First-principles data

According to BEEF-vdW, RhCo3Ag3Pt (space group P-4m2) has a magnetic moment of 0.83 μ_B/atom.

At the HSE06 level, orthorhombic Nb₂CoTa₅ (space group Imm2, #44) shows a D(E) averaged from about 0.2 eV below to about 0.2 eV above E_F of 0.760 states/eV per atom.